Calculated properties

At the DFT (PBEsol) level, interstitial C at the asymmetric 53-degree grain boundary (12 -10 -2 3)/(-4 -6 10 13) in hcp Ru (MLIP stability rank 104/123 (rank 1 most stable), solute coverage 0.77 atoms/nm²) (remark: not checked against measurements) shows an energy of segregation from the most favorable bulk Ru site (negative for exothermic segregation) of 0.26 eV.